DFT results

## Sm3Ir3O11 (space group Pn-3)
r2SCAN results
shear modulus μ: 62 GPa
elastic modulus (E): 166 GPa

## MgMn$_2$MoO$_6$ (space group R3)
r2SCAN+U results
magnetization M: 0.00 μB/atom